## CaO4Pu in R-3m
PET-OMat-S (machine-learned potential) results
lowest zone-center optical phonon frequency (negative if imaginary): 161.0 cm^-1

## NaSbSe2 in R-3m
r2SCAN meta-GGA results
calculated energy gap: 0.93 eV
experimental value: NaSbSe2 (Fm-3m): band gap 1.3 eV (298 K, approximate)

## Ge2Bi2S5 in P3m1, P3m1 order with 21% unlike pairs
r2SCAN+rVV10 results
cell volume per atom: 22.7 A^3/atom

## Fe2NS3 in C2/m, C2/m site ordering, fraction of unlike pairs = 0%
BEEF-vdW results
remark: doubtful: it includes the strain energy of another functional's geometry
heat of formation: -0.11 eV/atom

## stannite Cu2CdSnS4 in I-42m, -0.5% uniaxial strain along [110]
HSE06 hybrid DFT results
mean transverse normal strain: 0.165 %

## CuO2Sr in Cmmm
MACE-MPA-0 (machine-learned potential) results
polycrystalline shear modulus in the Voigt-Reuss-Hill approximation: 37.07 GPa
Hill-averaged Young's modulus: 96.90 GPa
Poisson's ratio from the Hill-averaged bulk and shear moduli: 0.307
polycrystalline P-wave velocity: 5.061 km/s
transverse acoustic velocity vT in polycrystalline form: 2.671 km/s
θD^el: 363.4 K

## RbTiBr3 in P63/mmc
r2SCAN meta-GGA results
mean density of states in a window of roughly ±0.2 eV centred on EF: 0.535 states/eV per atom
spin polarization near the Fermi level: 80.49 %

## Ta3TiC2Ge2 in P3m1
GGA-PBEsol results
calculated energy gap: 0.00 eV

## Fr3CuAg2As2 in C2/m
GGA-PBEsol results
B0: 22 GPa

## α-C3Mg2, (001) plane strained biaxially by +1%
GGA-PBEsol results
electron effective mass m*: 0.45 m0

## Cs2MgCdP2 in P-4m2
r2SCAN meta-GGA results
remark: doubtful
orientationally averaged effective hole mass (harmonic average): 0.661 m0

## HgMg3S4 in R3m
r2SCAN meta-GGA results
calculated smallest valence-to-conduction band gap at the same k-point: 1.655 eV

## Br6Li2Pd in R-3
r2SCAN+D3(BJ) results
heat of formation: -1.15 eV/atom

## B4V3 in Immm, under 4 GPa pressure
GGA-PBEsol results
mean density of states in a window of roughly ±0.2 eV centred on EF: 0.397 states/eV per atom

## Eu3Se2Sn2Te3 in C2/m, in the unit cell of Cd3Sn2Se2Te3
r2SCAN meta-GGA results
mean density of states in a window of roughly ±0.2 eV centred on EF: 0.885 states/eV per atom
spin polarization near the Fermi level: 99.48 %
largest atomic spin magnetic moment: 6.525 μ_B

## Mg5Ti3 in Pmmm
r2SCAN meta-GGA results
remark: doubtful: it includes the strain energy of another functional's geometry
heat of formation: 0.13 eV/atom

## Co3Mn in P63/mmc
GGA-PBEsol results
remark: doubtful: it relaxed to a cell whose proportions differ from the given one's by over 8%
heat of formation: 0.01 eV/atom

## CdHg2MgSe4 in P-1
HSE06 hybrid DFT results
calculated energy gap: 2.06 eV

## Al9Ga3N2 in P-3m1
r2SCAN meta-GGA results
cell volume per atom: 15.5 A^3/atom

## Pt2S3 in R-3m, under 4.5 GPa pressure
vdW-DF2 results
mean density of states in a window of roughly ±0.2 eV centred on EF: 0.240 states/eV per atom

## Sr2Ca2Sb2S in I4/mmm
HSE06 hybrid DFT results
calculated smallest valence-to-conduction band gap at the same k-point: 1.706 eV

## CdPbSeTe in P4/mmm
PET-OMat-S (machine-learned potential) results
elastic tensor component C44: 14.99 GPa
Poisson's ratio from the Hill-averaged bulk and shear moduli: 0.281
polycrystalline P-wave velocity: 3.100 km/s
transverse acoustic velocity vT in polycrystalline form: 1.712 km/s
θD^el: 182.8 K

## gray As in R-3m, uniaxially strained by -2% along [1-100]
rVV10 results
lowest zone-center optical phonon frequency (negative if imaginary): 179.7 cm^-1

## Al2Fe7 in P-3m1, under 2.5 GPa pressure
r2SCAN meta-GGA results
total magnetic moment per atom: 1.83 μB per atom

## C15 Al2Sc, in the unit cell of UAl2
GGA-PBEsol results
remark: without LO-TO splitting
highest optical phonon frequency at Γ: 449 cm^-1

## Pt3V2 in Immm
r2SCAN meta-GGA results
crystallographic density Dx: 15.92 g/cm³
average nearest-neighbor distance ⟨dNN⟩: 2.663 angstrom
cell length a: 2.710 angstrom
b lattice parameter: 3.826 angstrom
unit-cell edge length c: 13.82 angstrom
mean distance d_avg of the 12 nearest atoms from the V site: 2.727 angstrom

## Mg3MnO4 in Pmmm
DFT-LDA results
orientationally averaged effective hole mass (harmonic average): 1.672 m0
polycrystalline shear modulus in the Voigt-Reuss-Hill approximation: 108.5 GPa
Hill-averaged Young's modulus: 269.6 GPa
largest atomic spin magnetic moment: 4.062 μ_B
spin-orbit-induced magnetic anisotropy energy (positive for an easy axis): 0.007 meV/atom
Ku: 0.128 MJ/m³

## NaSe2Ti in C2/c
GGA-PBEsol results
remark: doubtful: it relaxed to a cell whose proportions differ from the given one's by over 8%
heat of formation: -1.05 eV/atom

## O6OsSr2Ti in Fm-3m
PET-OMat-S (machine-learned potential) results
lowest zone-center optical phonon frequency (negative if imaginary): 28.74 cm^-1

## BaInSiF in P4/nmm
DFT-LDA results
mean density of states in a window of roughly ±0.2 eV centred on EF: 0.117 states/eV per atom

## Ca3Cu3Ga6Sn2Si in C2, at 3 GPa
r2SCAN meta-GGA results
mean density of states in a window of roughly ±0.4 eV centred on EF: 0.217 states/eV per atom

## BaCa2NP in P4/mmm, at 6 GPa
PET-OMAD-S (machine-learned potential) results
cell volume per atom: 21.9 A^3/atom